First-principles data

Ac2NiO4 (I4/mmm) was studied in r2SCAN linear response, where its magnon bandwidth by linear response equals 160 meV, its Curie-Weiss temperature by linear response equals -503 K and its magnon speed by linear response equals 67.9 km/s.
CrPS4 (C2/m, no. 12) was studied in r2SCAN linear response, where its magnon bandwidth by linear response equals 43 meV, its Curie-Weiss temperature by linear response equals 114 K and its magnon speed by linear response equals 1.4 km/s.